Cu-Sn compound Cu2Sn3 (R-3c) by r2SCAN => ΔE_f 0.11 eV/atom
yttrium germanide (YGe) (Pnma), (100)-oriented surface, 7.9 Å film by HSEsol => theoretical E_gap 0.00 eV [experimental value: bulk YGe (Cmcm): band gap = 0 eV (metallic, no gap)]
yttrium scandium indium nitride (YSc4InN6) (Pm), C on the N site (next to 1 In, 3 Sc and 2 Y), 1 in 12 by vdW-DF-C09 (remark: doubtful) => total magnetic moment per cell 0.230 μB, highest spin magnetic moment among all atomic sites 0.076 μB
scandium indium sulfide (ScInS2) (P63/mmc), (11-20)-oriented surface, 9.2 Å film by rMS-RPBEl => conduction band minimum below the vacuum level 2.66 eV
MgTaGe (P4/nmm), (001) surface, 14.0 Å film by HSE06 (remark: doubtful: it includes the strain energy of another functional's geometry) => specific surface energy 0.92 J/m²
iridium platinum sulfide (IrPt2S6) (C2/m), ultrathin sheet, 2 layers by r2SCAN+SOC => mean density of states in a window of roughly ±0.2 eV centred on E_F 0.372 states/eV per atom
Sc4N2Se3 (C2/m), As on the N site, 1 in 6 by HSE06 => energy of substitution 2.26 eV
B2 CoFe, neutral Fe-on-Co antisite defect, 32-atom cell by LAK => mean density of states in a window of roughly ±0.4 eV centred on E_F 0.290 states/eV per atom, spin polarisation in the vicinity of the Fermi level -14.05 %, total magnetic moment per cell 77.6 μB, highest spin magnetic moment among all atomic sites 3.089 μB